DFT results

Formula  Symmetry  Functional  Magnetic moment [Bohr magnetons per atom]
LaVSn3  P63/mmc  r2SCAN  0.00